Calculated properties

## orthorhombic RuSb2(010) covered by zinc-blende ZnTe(110)
r2SCAN+rVV10 results
work of separation per unit area: 0.988 J m-2
minimum interfacial distance: 2.62 Å
interface dipole: 0.00578 eV

## rhombohedral SrZrN2(10-14) covered by PbFCl-type BaHCl(001)
r2SCAN+rVV10 results
work of separation per unit area: 0.393 J m-2
minimum interfacial distance: 3.10 Å
interface dipole: 0.270 eV

## P41212 Ti5Si4(001) on I4/mmm Ca4Bi2O(001)
r2SCAN+rVV10 with HSE06 band edges results
remark: this method failed a lab check: a barrier's change between two metals on one substrate
electron Schottky barrier: 1.08 eV
hole Schottky barrier: -0.155 eV

## Fm-3m Al(100) on P-4m2 InGaAs2(112) [zincblende (110)]
r2SCAN+rVV10 results
remark: this method failed a lab check: work of separation
work of separation per unit area: 1.02 J m-2

## YIrZn (space group P-62m)
r2SCAN results
mass per unit volume: 10.15 g/cc
decomposition energy (negative if stable): 20 meV per atom
cohesive energy of the solid: 4.97 eV per atom
density of states at the Fermi energy: 0.44 per eV per atom

## La3Zn2Al3 (space group Cmcm)
r2SCAN results
mean atomic volume: 24.6 Å³ per atom

## tetragonal BaSrTi2O6(100) [perovskite (110)] covered by pyrochlore La2Zr2O7(110)
r2SCAN+rVV10 results
work of separation per unit area: 1.05 J m-2
minimum interfacial distance: 1.84 Å
interface dipole: -0.459 eV

## orthorhombic AlGaN2(010) [wurtzite (10-10)] covered by bcc W(110), coincidence cell 2
r2SCAN+rVV10 results
minimum interfacial distance: 2.05 Å
interface dipole: 0.669 eV

## junction between InAs and In0.3125Al0.6875As0.5Sb0.5, strained to InP (001)
HSE06 + SOC results
band offset CBM(second layer) − CBM(first layer): 1.18 eV
band offset VBM(first layer) − VBM(second layer): -0.109 eV
computed bandgap of the first layer: 0.319 eV
computed bandgap of the second layer: 1.39 eV

## trigonal Ag2BaS2(0001) covered by orthorhombic ZrGe2(021)
r2SCAN+rVV10 results
minimum interfacial distance: 2.50 Å
interface dipole: 0.221 eV

## Y3Ga2Te2 (space group P-6m2)
r2SCAN+rVV10 results
first-step magnesium uptake by weight of starting material: 13.8 %

## Pmmn Ag3Sn(001) on Pnma TlF3(010)
r2SCAN+rVV10 with HSE06 band edges results
remark: this method failed a lab check: a barrier's change between two metals on one substrate
electron Schottky barrier: -0.918 eV
hole Schottky barrier: 4.16 eV

## Pm-3m NdZn(110) on Fm-3m CdF2(110)
r2SCAN+rVV10 results
minimum interfacial distance: 2.30 Å
interface dipole: -0.676 eV

## CoIn/a-HfSiO4 interface
r2SCAN with HSE06 band edges results
remark: a learned potential made the glass; doubtful
hole Schottky barrier: 4.44 eV

## hexagonal MoSe2(0001) with a cubic SrF2(110) overlayer
r2SCAN+rVV10 with HSE06 band edges results
band offset VBM(film) − VBM(substrate): -3.30 eV
band offset CBM(film) − CBM(substrate): 4.37 eV

## I4/mmm Gd2BiO2(001) on F-43m ZnS(100)
r2SCAN+rVV10 with HSE06 band edges results
remark: this method failed a lab check: a barrier's change between two metals on one substrate; 4f levels left out
electron Schottky barrier: 1.17 eV
hole Schottky barrier: 2.23 eV